Calculated properties

When CH<sub>3</sub> adsorbed on ethylbenzene-precovered Mo(321) (1.2 PhEt/nm²) (1.67 nm² cell, PhEt: ethylbenzene) is calculated with rev-vdW-DF2 (remark: this method missed its lab check on clean surfaces; the clean surface's cell may differ in width), the change in adsorption energy from the clean surface (positive if weaker) is 0.02 eV.
We ran r2SCAN on P on Si's site next to Y on Zr's site in ZrSiO4 (I41/amd) (in its lowest form at each charge) (remark: the pair may not be bound; its two charges lie on unlike sites or axes; not checked against measurements) and found that its transition level above valence band (0/-2) is 5.03 eV, its pressure coefficient of the transition level's height above the valence band (0/-2) is 24 meV/GPa and its pressure coefficient of the transition level's depth below the conduction band (0/-2) is 4 meV/GPa.
We ran PBEsol on HSE06 geometries on Cl on O's site next to interstitial O in monoclinic ZrO2 (P21/c) (charge -2, spin 1/2, on the O site with 3 Zr at a mean 2.09 Å, about C1 symmetry, nucleus: Zr with 7 O at 2.05 to 2.21 Å, 3.38 Å from the atom with the most spin) (remark: hardly checked against measurements for such a metal; much of the isotropic part may be the PAW potential's error; the isotropic part is numerically unsure by about 3 MHz; the orbital term is left out, and may be large; the isotropic part lacks core polarization) and found that its isotropic ⁹¹Zr hyperfine coupling a is -5.14 MHz.
We ran r2SCAN+rVV10 on a single Mg adatom on Cu(100) (unreacted with the surface) (remark: this method missed its lab check) and found that its binding energy against the free atom (positive if bound) is 2.04 eV.
We ran LAK on C on O's site in a stack of monoclinic HfO2(010) between Mo(110) electrodes (9.8 Å from the electrode's outer plane at interface 1, in the monoclinic HfO2, at a site bonded to 3 Hf, 9.4×10¹³ per cm²) (remark: one site in one model; a lone defect's would differ; not checked against measurements) and found that its formation energy at the electrode's Fermi level (against graphite and O2 molecules) is 8.21 eV.
When a freestanding [100]-oriented nanowire, 2.04 nm in diameter, of MoSi<sub>2</sub> (I4/mmm) (78 atoms/cell, cell formula Mo<sub>26</sub>Si<sub>52</sub>) is calculated with PBEsol on rescaled r2SCAN geometries (remark: this method missed its lab check on elements' work functions), the work function is 4.54 eV.
When the metathesis reaction MoI<sub>4</sub> + Zn(C<sub>2</sub>H<sub>5</sub>)<sub>2</sub> → Mo(C<sub>2</sub>H<sub>5</sub>)I<sub>3</sub> + Zn(C<sub>2</sub>H<sub>5</sub>)I in the gas phase is calculated with CCSD(T)//ωB97X-D3(BJ) (remark: not checked against measurements), the reaction enthalpy at 298 K is -56.7 kJ/mol.
When the reaction H2O(g) → OH* + H* (dissociative adsorption; OH goes to the In atom and H to the As atom) at a threefold atom at the trench's edge and the dimer atom that it bears (bare In and bare As) on clean InAs(001)-β2(2×4) (2.96 nm² cell) is calculated with HSE06-D3(BJ)//r2SCAN+rVV10 (remark: r2SCAN+rVV10 missed its lab check on barriers), the activation barrier (from the adsorbed state) is 1.46 eV, the transition-state energy (relative to the separated reactants) is 0.69 eV and the reverse barrier is 0.82 eV.
We ran HISS on O at an interstitial site in amorphous In-Ga oxide (In:Ga = 1:1 at. ratio) (site where the defect resides as a peroxide in charge state 0, first O coordinated by In (2.26, 2.31, 2.41 Å), second O by In (2.16, 2.30 Å), Fermi level at the conduction band minimum, relative to ½O<sub>2</sub>) (remark: a learned potential made the glass; not checked against measurements, and a related check on crystals missed; one site in one model) and found that its formation energy (charge 0) is 0.97 eV and its formation energy (charge -2) is -1.97 eV.
When an As dangling bond on an As–As pair whose other back-bonds go to two Ga, near the Al<sub>2</sub>O<sub>3</sub>/As-terminated GaAs(001) interface (1.6 Å into the GaAs from interface 2, the lower As-terminated (001) face of GaAs against Al2O3, total charge 0, reaction: As-H + H2O → As-OH + H2) is calculated with HSE06 (remark: one path at one site in one model; a route with other bond changes is lower; an end point may not be fully relaxed; more than one step, with one saddle converged; a lower spin state wasn't relaxed; not checked against measurements), the energy of the transition state relative to the neutral passivated site alone and H2O in the gas is 2.26 eV.
When an ordered monolayer of the phosphonic acid C11H25O3P (R-PO(OH)2 → RPO3H* + H*, R = undecyl, H* on a surface anion) on pristine (10-10) surface of wurtzite ZnO (grafting density 2.98 molecules/nm², 1 per simulation cell) is calculated with rev-vdW-DF2, the number of gauche bonds in the tails is 0 per cell, the mean number of bonds to the surface is 2 per molecule and the mean bond length from the molecule's O to the surface's Zn is 1.96 Å.
We ran DD-r2SCAN on Si on N's site next to interstitial H in β-Si3N4 (P63/m) (on the N site with 3 Si neighbours at a mean 1.74 Å, net spin 0 μB at charge +2 and 1 μB at charge +1, in a metastable form at charge +2) (remark: one charge is never the lowest (negative U); the pair isn't bound at some charges; such values missed their lab check) and found that its relaxation energy (charge +2, from the geometry of charge +1) is 1.45 eV, its Huang Rhys factor (charge +2, from the geometry of charge +1) is 31, its effective phonon energy (charge +2, along the +2/+1 configuration coordinate) is 43 meV, its relaxation energy (charge +1, from the geometry of charge +2) is 1.78 eV, its Huang Rhys factor (charge +1, from the geometry of charge +2) is 41 and its effective phonon energy (charge +1, along the +2/+1 configuration coordinate) is 40 meV.